DFT results

rhombohedral Hf₂CSb [R3̄m]
functional: WC
density of states within about 0.2 eV of the Fermi level: 0.514 states/eV per atom
mean Fermi velocity: 5.288 10⁵ m/s

trigonal strontium lanthanum aluminum silicide (SrLaAl₂Si₂) [P3̄m1]
functional: WC
volume: 23.3 Å³/atom

tetragonal TaAsO₅ [P4/n]
functional: PBEsol
electron effective mass: 0.61 m_e

monoclinic SrGeS₂ [Pm]
functional: LDA
theoretical smallest direct gap: 0.809 eV